formula & space group & case & method & remark & result \\
\hline
H2O2 on the fully Si–H terminated Si(111) surface & - & undissociated, 0.87 molecules/nm² & r²SCAN+rVV10 & at best metastable, as a reacted form is lower in r2SCAN+rVV10 & net Bader charge on the adsorbate -0.03 e; vacuum level shift on adsorption 0.03 eV \\
third transition state in the aqueous cleavage of the Si-O bond of SiF3-OSi(NH2)3 (a cluster model of silicon oxynitride) by acid hydrolysis with H3O⁺ & - & 3 further explicit waters, etchant at 1 mol/L, associative path; at this point: H transfer & B3LYP-D4/C-PCM & - & Si-O distance (bond to the leaving group) 1.896 Å; magnitude of the imaginary frequency 332 cm-1 \\
second transition state in the aqueous oxidation of the Si-Si bond of Si(SiH3)F2-SiH3 (a cluster model of silicon) by H2O2 & - & 3 further explicit waters, etchant at 1 mol/L, multistep oxidation; at this point: Si-O forms, Si-Si breaks, O-O breaks and H transfer & B3LYP-D4/C-PCM & - & Si-Si distance (bond to the leaving group) 2.446 Å; magnitude of the imaginary frequency 272 cm-1 \\
aluminum antimonide & F-43m, cubic & Ge_Sb at the (111) intrinsic stacking fault, q = -1 & HSE06 on r²SCAN geometries (VASP) & not checked against measurements; uncertain by about 0.005 eV from the potential step across the fault & segregation energy (on the site nearest the fault plane, negative if bound, from the side of the polar fault on which the guest's energy is lower) 0.027 eV; segregation energy (on the lowest site near the fault, negative if bound, from the side of the polar fault on which the guest's energy is lower) 0.007 eV \\
non-crystalline In-Ga oxide of metal composition In:Ga = 2:1 & - & In atom (bonded to 5 O; 2.91 Å from the defect) at interstitial H (charge -1; as a hydroxyl; nearest metals In at 2.5 Å, Ga at 2.5 Å, In at 2.6 Å, In at 2.6 Å and In at 2.9 Å) & DFT (r2SCAN) & not checked against measurements; a learned potential made the glass; it may ionize in a larger cell; metals trap two of the electrons, and in HSE06 such forms are almost never as stable as charge +1; includes a lasting rearrangement of the glass; without the cell's charged background, about 0.2 eV higher per unit of positive charge; with the core hole its sign may differ & initial-state In 1s binding-energy shift (relative to its element's mean in the defect-free film) -0.05 eV; initial-state In 1s binding-energy shift (relative to the same atom without the defect) 0.08 eV \\
Pbcn-phase Hf0.5Zr0.5O2 with Ti substituting 37.5% of the cations & - & zero stress, one Ti12Hf10Zr10O64 special quasirandom structure (SQS) & r²SCAN+rVV10 & - & effective coordination number of O 2.8; mean bond length of O 2.023 Å \\
non-crystalline InGaZnO4 & - & Ga atom (bonded to 4 O; to 5 O without the defect; 2.29 Å from the defect) at an O vacancy (charge +2; the missing O was bonded to 1 In, 1 Ga and 1 Zn; nearest metals Zn at 2.0 Å, Ga at 2.3 Å, In at 2.5 Å, Ga at 3.1 Å and Ga at 3.3 Å) & LAK on r²SCAN geometries & such values missed their lab check; a learned potential made the glass & quadrupole coupling C_Q of ⁷¹Ga 11.0 MHz \\
hexagonal lanthanum oxide & - & gallium–vacancy pair moving on the lanthanum sublattice, path: the lowest for long-range travel within one plane, charge -3 & DFT (r2SCAN) & a rival form or path lies close; it may have changed its form; not checked against measurements & migration barrier at +2% biaxial strain in the (001) plane 1.496 eV \\
As dangling bond (backed by one Al, one Ga and one In) near the interface of Al2O3 on As-terminated In0.5Ga0.5As(001) & - & 1.0 Å into the In0.5Ga0.5As from interface 2, the lower As-terminated (001) face of In0.5Ga0.5As against Al2O3, total charge 0, reaction: As-H + H2O → As-OH + H2 & RPBE & one path at one site in one model; an end point may not be fully relaxed; the path dips below its start; not checked against measurements & energy of the initial state relative to the neutral passivated site alone and H2O in the gas 0.68 eV \\
formation of cyclo[C(CF3)CHC(CF3)OSiO]* and H* from cyclo[C(CF3)CHC(CF3)OSiHO]* on the Rh(111) facet & - & - & rev-vdW-DF2 & - & Si-H distance in the transition state (breaking bond) 2.12 Å; magnitude of the transition state's imaginary frequency (rigid slab) 310 cm-1; net Bader charge on the adsorbate in the transition state 0.31 e; zero-point correction to the forward barrier -0.07 eV \\
clean (100) surface of TiN & - & reaction SiH4 → SiH3* + H* (dissociative adsorption), surface supercell of 1.16 nm² & r²SCAN+rVV10 & its electronic state is in doubt & zero-point correction to the activation barrier (from the adsorbed state) -0.14 eV; zero-point correction to the transition-state energy (relative to the separated reactants) -0.06 eV; zero-point correction to the adsorption energy before reaction 0.08 eV; zero-point correction to the reaction energy (from the separated reactants to the product) -0.02 eV \\
tungsten disilicide & I4/mmm, tetragonal & 1/2[1-11](110) slip, interplanar spacing at the slip plane 2.34 Å, 3% tensile strain normal to the slip plane, work against the constant normal stress included & DFT (r2SCAN) & not checked against measurements & unstable stacking fault energy (also relaxed sideways) 1855 mJ/m²; fraction of the slip at the energy's maximum (also relaxed sideways) 0.25 \\